First-principles data

compound & space group & case & functional & result \\
\hline
In4LiPd2 & P4/mmm & - & r2SCAN meta-GGA & r2SCAN electron-phonon resistivity at 300 K in the lowest-resistivity direction, including any SOC correction 7.36 μΩ·cm \\
Mn2Pd9Y & P4/mmm & - & r2SCAN meta-GGA & bulk elastic modulus 152 GPa \\
CoIn2Ga6 & Fm-3m & - & r2SCAN, with independent particles & k (film, λ = 193 nm) 2.22; film refractive index at 193 nm 0.31 \\
SbSc2Te & P6_3/mmc & - & r2SCAN meta-GGA & elastic shear modulus 41 GPa; tensile modulus 104 GPa \\
Y3Zr2N4 & P-3m1 & - & r2SCAN meta-GGA & middle principal plasma frequency normalised by the highest 1; fraction of incident solar radiation absorbed by a flat surface 44 %; luminous transmittance in daylight (10 nm film) 48 %; negative of the ratio of the real to the imaginary part of the permittivity at 633 nm 0.45; 633 nm reflectivity 55 %; reflectance contrast between polarisations at 633 nm 3 points \\
GaNi6Tc & P4/mmm & - & r2SCAN meta-GGA & ρ 9.60 g cm⁻³; energy above the lowest-energy combination of other phases 60 meV atom⁻¹; energy of cohesion 4.73 eV atom⁻¹; density of states at the Fermi level 0.72 per eV per atom \\
Sn4SbTe3 & I4/mmm & (105) surface & r2SCAN+rVV10 & E_vac − EF 4.40 eV \\
AuTeY2 & Cmcm & - & Ziman's formula (on r2SCAN's electron-phonon coupling, with PBEsol's spin-orbit correction) & (1/ρ)(dρ/dT) of the phonon-limited resistivity at 300 K in r2SCAN with any SOC correction 0.346 % per K \\
pseudowollastonite-type SrGeO3 & C2/c & - & r2SCAN with the gap of HSE06, with independent particles & highest principal refractive index n_max (λ → ∞) 1.72; single-oscillator energy E0 11.0 eV \\
CsPt2Bi2 & C2/m & - & r2SCAN+rVV10 & E_form -0.37 eV atom⁻¹ \\
CoV3 & Pm-3n & - & r2SCAN meta-GGA & cell volume per atom 12.3 Å³/atom \\
BrGdTe & Pmmn & - & r2SCAN with the gap of HSE06, with independent particles & k (film, λ = 193 nm) 1.26; film refractive index at 193 nm 2.09 \\
LiO2Tb & Pnma & (101) surface plane & r2SCAN meta-GGA & surface energy per unit area 1.12 J m⁻² \\
Pm2Se3 & Pnma & - & r2SCAN meta-GGA & bulk elastic modulus 69 GPa \\
Al2O7V2 & C2/c & - & Boltzmann equation in r2SCAN+U & relative contribution of phonon coherences to the lattice thermal conductivity at 300 K (BTE, r2SCAN+U) 18.60 %; mean phonon Γ/ω at 300 K (r2SCAN+U BTE) 2.60 % \\
CuO8P2Pb2 & P-1 & temperature: 300 & Boltzmann equation in r2SCAN+U & mean phonon Γ/ω at 300 K (r2SCAN+U BTE) 5.32 %; relative contribution of phonon coherences to the lattice thermal conductivity at 300 K (BTE, r2SCAN+U) 23.29 % \\